HfO$_2$ in the polar orthorhombic Pca2_1 structure with Se substituted on 3.12% of the anion sites, relaxed lattice, Hf$_{32}$O$_{62}$Se$_2$ simulation cell; DFT-LDA (remark: not checked against measurements); bulk modulus (Voigt–Reuss–Hill average): 223 GPa; shear modulus (Voigt–Reuss–Hill average): 96 GPa
polar orthorhombic (Pca21) Hf$_{0.5}$Zr$_{0.5}$O$_2$ with N on 3.12% of the anion sites and F on 3.12% of the anion sites, fully relaxed, single Hf$_{16}$Zr$_{16}$O$_{60}$N$_2$F$_2$ SQS; DFT-LDA (remark: not checked against measurements); bulk modulus (Voigt–Reuss–Hill average): 235 GPa; shear modulus (Voigt–Reuss–Hill average): 113 GPa
HfO$_2$:La (Pca2₁, La on 6.25% of cation sites, 1.56% of O sites vacant for charge balance), dopants filling adjacent (010) cation planes in turn, relaxed lattice, Hf$_{30}$La$_2$O$_{63}$ simulation cell; GGA-PBEsol (remark: not checked against measurements); bulk modulus (Voigt–Reuss–Hill average): 201 GPa; shear modulus (Voigt–Reuss–Hill average): 101 GPa
polar orthorhombic (Pca21) HfO2 with Y on 6.25% of the cation sites and P on 6.25% of the cation sites, stress-free, one quasi-random Hf28Y2P2O64 cell; r2SCAN meta-GGA (remark: not checked against measurements); bulk modulus (Voigt–Reuss–Hill average): 178 GPa; shear modulus (Voigt–Reuss–Hill average): 72 GPa
polar orthorhombic (Pca21) Hf0.75Zr0.25O2 with Ti on 6.25% of the cation sites, stress-free, one quasi-random Hf23Zr7Ti2O64 cell; r2SCAN meta-GGA (remark: not checked against measurements); bulk modulus (Voigt–Reuss–Hill average): 189 GPa; shear modulus (Voigt–Reuss–Hill average): 109 GPa
polar orthorhombic ZrO$_2$ (space group Pca2_1) with 6.25% of the cations replaced by Sr and 12.5% by Ta, fully relaxed, single Zr$_{26}$Ta$_4$Sr$_2$O$_{64}$ SQS; r²SCAN+rVV10 (remark: not checked against measurements); bulk modulus (Voigt–Reuss–Hill average): 195 GPa; shear modulus (Voigt–Reuss–Hill average): 95 GPa
Sc- and H-doped o-Hf$_{0.5}$Zr$_{0.5}$O$_2$ (Pca2₁), Sc on 6.25% of cation sites and H on 3.12% of anion sites, fully relaxed, single Hf$_{15}$Zr$_{15}$Sc$_2$O$_{62}$H$_2$ SQS; r2SCAN meta-GGA (remark: not checked against measurements); bulk modulus (Voigt–Reuss–Hill average): 210 GPa; shear modulus (Voigt–Reuss–Hill average): 108 GPa
polar orthorhombic ZrO$_2$ (space group Pca2_1) with 6.25% of the cations replaced by Mg and 12.5% by Ta, fully relaxed, single Zr$_{26}$Ta$_4$Mg$_2$O$_{64}$ SQS; HSE06 hybrid DFT (remark: not checked against measurements); bulk modulus (Voigt–Reuss–Hill average): 185 GPa; shear modulus (Voigt–Reuss–Hill average): 100 GPa